Na on the Rh site (Na_Rh) in rhodium silicide (space group #62) (rich limits from the elemental reference phases or the onset of spontaneous vacancy formation, neglecting secondary compound phases) was studied in RPBE on r2SCAN geometries (remark: not checked against measurements), where its solution energy (Rh-rich, Na from bulk Na) equals 3.60 eV and its solution energy (Si-rich, Na from bulk Na) equals 2.02 eV. Within PBEsol on r2SCAN geometries, interstitial Be (Be_i) in titanium carbide (space group #225) (remark: not checked against measurements) is found to have a solution energy (against bulk Be) of 2.35 eV. Within DFT-r2SCAN, an extra Al atom in amorphous Ge2As3Se5 (charge +1, Fermi level at mid-gap, mean over cells' lowest sites) (remark: not checked against measurements; a learned potential made the glass; the guest binds to a flaw of the glass in some cells) is found to have a solution energy (against bulk Al) of -1.02 eV and a solution energy (against a free Al atom) of -4.61 eV. Within HSE06 on r2SCAN geometries, niobium interstitial in hydrogenated SiCN glass, 39 at.% hydrogen (in charge state +3, E_F = (E_VBM + E_CBM)/2, averaged over the most favourable site per cell) (remark: not checked against measurements; the glass is a bond-switching model; the glass settled further in some cells) is found to have a solution energy (against a free Nb atom) of -0.14 eV. In on N's site in Nb2N (space group P-31m) (the lowest of the inequivalent sites, rich limits set by the pure elements or spontaneous vacancies, ignoring other compounds) was studied in optB86b-vdW on r2SCAN geometries (remark: not checked against measurements), where its solution energy (Nb-rich, In from bulk In) equals 6.38 eV and its solution energy (N-rich, In from bulk In) equals 9.53 eV. Within optB86b-vdW on r2SCAN geometries, Y on the Nb site (Y_Nb) in niobium trialuminide (space group #139) (remark: not checked against measurements) is found to have a solution energy (against bulk Y and bulk Nb) of 1.08 eV. an K atom inserted into amorphous Y2O3 (in charge state +1, E_F = (E_VBM + E_CBM)/2, averaged over the most favourable site per cell) was studied in DD-PBE0 on r2SCAN geometries (remark: not checked against measurements; a learned potential made the glass; the glass settled further in some cells), where its solution energy (against a free K atom) equals -1.07 eV. Within DFT-r2SCAN, an Co atom inserted into amorphous La2Hf2O7 (charge state 0, averaged over the lowest-energy site in each cell) (remark: not checked against measurements; a learned potential made the glass; the glass settled further in some cells) is found to have a solution energy (against bulk Co) of 2.26 eV and a solution energy (against a free Co atom) of -2.36 eV. Within DFT-r2SCAN, Rh on the Zr site (Rh_Zr) in zirconium diboride (space group #191) (rich limits from the elemental reference phases or the onset of spontaneous vacancy formation, neglecting secondary compound phases) (remark: not checked against measurements; may not be converged with the cell's size) is found to have a solution energy (Zr-rich, Rh from bulk Rh) of 4.73 eV and a solution energy (B-rich, Rh from bulk Rh) of 1.53 eV. Within r2SCAN+rVV10, one triplet O2 molecule in amorphous MgSiO3 (at one cell's lowest site, centred 2.44 Å from the nearest atom of the undisturbed glass, closest contact O to Mg 2.62 Å) (remark: not checked against measurements; a learned potential made the glass; bonds of the glass change; the search can miss sites where the gas takes an electron or reacts) is found to have a solution energy (from the free gas, negative if bound) of -0.10 eV and a zero-point correction to the solution energy of 0.04 eV. Within optB86b-vdW on r2SCAN geometries, Na on Ru's site in RuSi (space group Pm-3m) (rich limits set by the pure elements or spontaneous vacancies, ignoring other compounds) (remark: not checked against measurements) is found to have a solution energy (Ru-rich, Na from bulk Na) of 3.26 eV and a solution energy (Si-rich, Na from bulk Na) of 2.66 eV. Within DD-PBE0 on r2SCAN geometries, one excess Zr atom in hydrogenated a-SiN at 20 at.% H (in charge state +3, E_F = (E_VBM + E_CBM)/2, averaged over the most favourable site per cell) (remark: not checked against measurements; the glass is a bond-switching model) is found to have a solution energy (against a free Zr atom) of -3.97 eV.